r2SCANh predicts that Fr2Nd2MgCdPo6 (Amm2) (remark: 4f levels left out) has a computed minimum vertical gap between the valence and conduction bands of 2.03 eV and a computed SOC-corrected band gap of 1.33 eV.